- melt-quenched amorphous InGaZnO4 (quench rate 3 K/ps), In atom (neighbours O at 2.03, 2.11 and 2.18 Å; H at 1.77 Å; nearest metal In at 3.06 Å; 1.77 Å from the defect) at an O vacancy holding one H (charge 0; as H on metal; the missing O was bonded to 3 In; nearest metals In at 2.1 Å, In at 2.1 Å, In at 2.2 Å, Zn at 2.9 Å and Ga at 3.5 Å): r²SCAN (remark: not checked against measurements; a learned potential made the glass; it may ionize in a larger cell; this method's Ga and In couplings were 30 to 70% too small in two measured radicals; the isotropic part lacks core polarization; this form is never the stable one in HSE06) ¹¹⁵In Fermi contact hyperfine coupling 425 MHz, smallest-magnitude principal value of the ¹¹⁵In hyperfine tensor 389 MHz, intermediate-magnitude principal value of the ¹¹⁵In hyperfine tensor 391 MHz, ¹¹⁵In hyperfine interaction along the principal axis of strongest coupling 494 MHz